| compound | symmetry | theory | mixing energy relative to NaCl and NaBr in the Fm-3m structure [meV/atom] |
|---|---|---|---|
| Na4BrCl3 | Pm-3m, no. 221 | PET-OMAD-S (machine-learned potential) | 8.963 |